DFT results

According to r2SCAN meta-GGA, Li3FeN2 [Cmce] has a rigidity modulus of 77 GPa and a modulus of elasticity of 182 GPa. According to r²SCAN+U, Li6Ni3Fe5CrO15 [C2/c] has a rigidity modulus of 101 GPa and a modulus of elasticity of 250 GPa.